formula, system, functional, remark, result
(Si2Ga)≡N• dangling bond near the Si3N4/polar GaN interfaces, "1.5 Å into the amorphous Si3N4 from interface 1, the Ga face, (0001), of GaN against Si3N4, total charge 0, reaction: N-H + H′2 → N-H′ + HH′", HISS, one path at one site in one model; not checked against measurements, "forward barrier height 1.59 eV; activation energy of the reverse reaction 1.59 eV; reaction energy, ΔE 0.00 eV"
"O vacancy near the SiO2/strained-Si0.75Ge0.25(001) interface, strain set by Si", "0.9 Å into the Si0.75Ge0.25 from interface 1, total charge 0, reaction: Si-Si + HF → Si-F + H-Si", HSE06, one path at one site in one model; the reactants have a lower arrangement; not checked against measurements, "forward barrier height 0.80 eV; reaction energy, ΔE -1.58 eV"